At the DFT (r2SCAN) level, La2Rh2Al (space group C2/c) shows a mean Bader charge (La) of 1.31 e, a mean Bader charge (Rh) of -1.78 e and a mean Bader charge (Al) of 0.94 e.
At the hybrid DFT (HSE06) level, LiCuPaTe3 (space group Cmcm) shows a calculated least direct gap of 0.91 eV.
At the r²SCAN shifted to the HSE06 gap level, ScNb3(PO4)6 (space group R3) shows an onset of direct absorption at 1 per μm of 4.61 eV, a calculated onset above band gap of 0.03 eV, an onset of direct absorption at 10 per μm of 4.72 eV, a direct absorption at 589 nm of 0.00 per μm and an efficiency of an ideal solar cell 0.5 μm thick by direct absorption of 0.0 %.
According to r²SCAN+U, CsPu(AsO4)2 (space group P-3) has a quadrupole coupling size (As) of 88.0 MHz and a highest NQR line (As) of 44.0 MHz.
According to r²SCAN + SOC, C3H7NO2 (space group P212121) has a valence spin splitting of 0.00 meV and a conduction spin splitting of 0.00 meV.
At the r²SCAN+rVV10 level, C16H12Br2N2 (space group Cc) shows a volume of 11 Å³ per atom.
According to r²SCAN shifted to the HSE06 gap, Ti2O(PO4)2 (space group P-1) has a refractive index at 589 nm (at 29° from c) of 1.74, a refractive index at 589 nm (at 26° from a) of 1.75 and a refractive index at 589 nm (at 54° from b) of 1.84.
At the DFT (r2SCAN) level, Au5Ge2Bi2 (space group C2/m) shows a mean Bader basin volume (Au) of 23.7 Å³, a mean Bader basin volume (Ge) of 17.8 Å³ and a mean Bader basin volume (Bi) of 30.1 Å³.
According to DFT (r2SCAN), Y5Ir4Si14 (space group P21/c) has a states at Fermi level with spin-orbit coupling of 0.33 per eV per atom and a cohesive energy with spin-orbit coupling of 5.63 eV/atom.
At the r²SCAN+rVV10 level, InAlSnF6 (space group Cm) shows a hole mass (at 10° from the normal to the bc plane) of 2.6 m_e, a hole mass (along b) of 4.5 m_e and a hole mass (at 10° from c) of 15 m_e.
According to DFT (r2SCAN), La5Cu4P4O4Cl2 (space group I4/mmm) has an interband ε2 (0.5 eV) of 8.2, an interband ε2 (0.75 eV) of 2.1, an interband ε2 (1 eV) of 3.7, an interband ε2 (1.25 eV) of 6.3, an interband ε2 (1.5 eV) of 3.9 and an interband ε2 (2 eV) of 2.6.
At the r²SCAN+rVV10 level, BaAgSb (space group P-6m2) shows a nearest neighbours (Ag–Sb) of 2.77 Å and a nearest neighbours (Ba–Ag) of 3.64 Å.
At the r²SCAN+U level, Li6CoF8 (space group Fm-3m) shows a net moment of 0.0 μB per atom.
At the DFT (r2SCAN) level, calcium thiogallate (space group P21/c) shows a mean electron mass of 0.94 electron masses.
According to DFT (r2SCAN), Pt5Ga2 (space group Pnma) has a states at the Fermi level per eV per atom of its element (Pt 5d) of 0.48, a states at the Fermi level per eV per atom of its element (Ga 4s) of 0.060 and a states at the Fermi level per eV per atom of its element (Ga 4p) of 0.13.
At the DFT (r2SCAN) level, Sc2Mg2AgAu2Zn (space group P-4m2) shows an energy of formation of -0.6 eV per atom.
According to r²SCAN+rVV10, CaY2Te2Se2 (space group P2/m) has a volume of 31 Å³ per atom.
According to DFT (r2SCAN), Zn3Ga (space group Pm-3m) has a permittivity at 633 nm (ε1) of -27 and a permittivity at 633 nm (ε2) of 15.
According to DFT (r2SCAN), EuPd2Cu3 (space group P6/mmm) has an interband ε2 (0.5 eV) of 67, an interband ε2 (0.75 eV) of 46, an interband ε2 (1 eV) of 32, an interband ε2 (1.25 eV) of 30, an interband ε2 (1.5 eV) of 21 and an interband ε2 (2 eV) of 14.
At the DFT (r2SCAN) level, the 121Sb Mössbauer spectrum of β-antimony tetroxide (space group C2/c) shows a mean isomer shift against InSb of 1.15 mm/s.
According to DFT (r2SCAN), PtCuAuZn (space group Pmmm) has an electrons per atom (filled shells, Pt 5d) of 9.3, a band centre from the Fermi level (filled shells, Pt 5d) of -3.28 eV, an electrons per atom (filled shells, Cu 3d) of 9.8, a band centre from the Fermi level (filled shells, Cu 3d) of -2.65 eV, an electrons per atom (filled shells, Au 5d) of 9.7 and a band centre from the Fermi level (filled shells, Au 5d) of -5.15 eV.
According to r²SCAN+rVV10, ZrVTe4 (space group P2/m) has a states at Fermi level with spin-orbit coupling of 0.36 per eV per atom.
At the DFT (r2SCAN) level, Zr2CrZn16 (space group R3m) shows a states at the Fermi level of 0.24 per eV per atom.
According to DFT (r2SCAN), V2CrGe6 (space group C222) has a mean Bader charge (V) of 0.94 e, a mean Bader charge (Cr) of 0.69 e and a mean Bader charge (Ge) of -0.43 e.